[Boltzmann equation in the hybrid HSE06] In3GeO6 [Cmc21]: ratio of coherences' conductivity κ_C to total lattice thermal conductivity at room temperature (Boltzmann equation, HSE06) = 14.00 %, mode-averaged relative phonon linewidth ⟨Γ/ω⟩ (HSE06 + BTE, 300 K) = 3.90 %
[Boltzmann equation in the hybrid HSE06] La4MgMo2O12 [P-1]: ratio of coherences' conductivity κ_C to total lattice thermal conductivity at room temperature (Boltzmann equation, HSE06) = 21.43 %, mode-averaged relative phonon linewidth ⟨Γ/ω⟩ (HSE06 + BTE, 300 K) = 4.54 %
[Boltzmann equation in the hybrid HSE06] β-Ga₂Se₃: ratio of coherences' conductivity κ_C to total lattice thermal conductivity at room temperature (Boltzmann equation, HSE06) = 1.63 %, κ_L,max/κ_L,min at room temperature (HSE06, BTE) = 1.45, HSE06 Boltzmann-transport lattice thermal conductivity κ_l along the poorest-conducting direction at room temperature = 4.37 W/mK, mode-averaged relative phonon linewidth ⟨Γ/ω⟩ (HSE06 + BTE, 300 K) = 1.01 %, average lattice thermal conductivity at room temperature (HSE06) = 5.16 W/mK; vs measured: Ga2Se3 (phase not stated): thermal conductivity 0.005 W/(cm K) (298 K, lattice part)
[Boltzmann equation in the hybrid HSE06] N₃Sc₂Y [P3̄m1]: ratio of coherences' conductivity κ_C to total lattice thermal conductivity at room temperature (Boltzmann equation, HSE06) = 2.70 %, κ_L,max/κ_L,min at room temperature (HSE06, BTE) = 1.11, HSE06 Boltzmann-transport lattice thermal conductivity κ_l along the poorest-conducting direction at room temperature = 15.06 W/mK, mean relative phonon linewidth at room temperature (HSE06) = 1.7 %, average lattice thermal conductivity at room temperature from the Boltzmann transport equation (HSE06) = 16.20 W/mK
[Boltzmann equation in the hybrid HSE06] AsCuGa₂Se₂ [I4̄m2]: ratio of coherences' conductivity κ_C to total lattice thermal conductivity at room temperature (Boltzmann equation, HSE06) = 1.00 %, κ_L,max/κ_L,min at room temperature (HSE06, BTE) = 1.57, HSE06 Boltzmann-transport lattice thermal conductivity κ_l along the poorest-conducting direction at room temperature = 6.22 W/mK, mode-averaged relative phonon linewidth ⟨Γ/ω⟩ (HSE06 + BTE, 300 K) = 1.50 %, average lattice thermal conductivity at room temperature from the Boltzmann transport equation (HSE06) = 8.57 W/mK, directionally averaged HSE06 κ_L at room temperature with 20 nm grains = 2.27 W/mK
[Boltzmann equation in the hybrid HSE06] O₈Ru₃Sr₂ [C2/m]: ratio of coherences' conductivity κ_C to total lattice thermal conductivity at room temperature (Boltzmann equation, HSE06) = 3.44 %, mode-averaged relative phonon linewidth ⟨Γ/ω⟩ (HSE06 + BTE, 300 K) = 1.50 %
[Boltzmann equation in the hybrid HSE06] Ca₂Hf₇O₁₆ [R3̄]: ratio of coherences' conductivity κ_C to total lattice thermal conductivity at room temperature (Boltzmann equation, HSE06) = 14.39 %, κ_L,max/κ_L,min at room temperature (HSE06, BTE) = 1.05, HSE06 Boltzmann-transport lattice thermal conductivity κ_l along the poorest-conducting direction at room temperature = 4.27 W/mK, mode-averaged relative phonon linewidth ⟨Γ/ω⟩ (HSE06 + BTE, 300 K) = 2.82 %, average lattice thermal conductivity at room temperature from the Boltzmann transport equation (HSE06) = 4.42 W/mK, directionally averaged HSE06 κ_L at room temperature with 20 nm grains = 2.08 W/mK
[Boltzmann equation in the hybrid HSE06] HfO₄V [C2/m]: ratio of coherences' conductivity κ_C to total lattice thermal conductivity at room temperature (Boltzmann equation, HSE06) = 4.14 %, mode-averaged relative phonon linewidth ⟨Γ/ω⟩ (HSE06 + BTE, 300 K) = 2.12 %
[Boltzmann equation in the hybrid HSE06] Ag2MgSiTe4 [I-42m]: ratio of coherences' conductivity κ_C to total lattice thermal conductivity at room temperature (Boltzmann equation, HSE06) = 6.37 %, κ_L,max/κ_L,min at room temperature (HSE06, BTE) = 1.30, HSE06 Boltzmann-transport lattice thermal conductivity κ_l along the poorest-conducting direction at room temperature = 1.17 W/mK, mean relative phonon linewidth at room temperature (HSE06) = 3.2 %, average lattice thermal conductivity at room temperature from the Boltzmann transport equation (HSE06) = 1.40 W/mK
[Boltzmann equation in the hybrid HSE06] O₄TeZn [P2/c]: ratio of coherences' conductivity κ_C to total lattice thermal conductivity at room temperature (Boltzmann equation, HSE06) = 6.40 %, κ_L,max/κ_L,min at room temperature (HSE06, BTE) = 1.60, HSE06 Boltzmann-transport lattice thermal conductivity κ_l along the poorest-conducting direction at room temperature = 3.77 W/mK, mode-averaged relative phonon linewidth ⟨Γ/ω⟩ (HSE06 + BTE, 300 K) = 1.95 %, average lattice thermal conductivity at room temperature from the Boltzmann transport equation (HSE06) = 4.58 W/mK, directionally averaged HSE06 κ_L at room temperature with 20 nm grains = 2.52 W/mK
[Boltzmann equation in the hybrid HSE06] Cu₃MgO₁₄V₄ [P1]: ratio of coherences' conductivity κ_C to total lattice thermal conductivity at room temperature (Boltzmann equation, HSE06) = 30.49 %, mode-averaged relative phonon linewidth ⟨Γ/ω⟩ (HSE06 + BTE, 300 K) = 3.67 %
[Boltzmann equation in the hybrid HSE06] Ba₂O₆SbSc [Fm3̄m]: ratio of coherences' conductivity κ_C to total lattice thermal conductivity at room temperature (Boltzmann equation, HSE06) = 3.00 %, κ_L,max/κ_L,min at room temperature (HSE06, BTE) = 1.00, smallest eigenvalue of the HSE06 κ_l tensor at room temperature = 8.33 W/mK, mode-averaged relative phonon linewidth ⟨Γ/ω⟩ (HSE06 + BTE, 300 K) = 1.60 %, average lattice thermal conductivity at room temperature from the Boltzmann transport equation (HSE06) = 8.33 W/mK